Formula & Case & Functional & Remark & Clamped static relative permittivity perpendicular to the c axis & Static k value along c at fixed strain \\
\hline
wurtzite AlN with Y on 33.3% of the cation sites & (0001) film at +3% biaxial strain, one quasi-random Al32Y16N48 cell & DFT (LDA) & not checked against measurements & 11.36 & 15.77 \\
B-doped wurtzite Al0.67Sc0.33N with B on 16.7% of cation sites & (0001) film at -1% biaxial strain, one quasi-random Al24Sc16B8N48 cell & r²SCAN+rVV10 & not checked against measurements & 11.03 & 15.86 \\
lanthanum-doped wurtzite AlN (25% of cation sites) with dopants filling consecutive basal planes in turn & stress-free, Al36La12N48 cell & DFT-HSE06 & the cell is held, and may deform if free & 13.41 & 13.20 \\
In-doped wurtzite AlN with In on 8.33% of cation sites & (0001) film at -3% biaxial strain, one quasi-random Al44In4N48 cell & DFT (LDA) & not checked against measurements & 7.97 & 9.29 \\
wurtzite GaN with Sr on 12.5% of the cation sites and Sn on 12.5% of the cation sites & stress-free, one quasi-random Ga36Sr6Sn6N48 cell & DFT (LDA) & not checked against measurements; the gap is narrow, which makes responses unsure & 11.92 & 12.94 \\
layer-ordered wurtzite ZnO with Mg on 25% of cation sites, all in every second (0001) cation layer & stress-free, Zn36Mg12O48 cell & DFT (LDA) & not checked against measurements & 8.04 & 8.74 \\
wurtzite GaN co-doped with Ca (16.7% of cation sites) and Si (16.7% of cation sites) & (0001) film at +2% biaxial strain, one quasi-random Ga32Ca8Si8N48 cell & DFT (LDA) & not checked against measurements & 11.79 & 12.12 \\
La-doped wurtzite Al0.75Sc0.25N with La on 16.7% of cation sites & (0001) film at -1% biaxial strain, one quasi-random Al28Sc12La8N48 cell & DFT-r2SCAN & not checked against measurements & 12.72 & 15.83 \\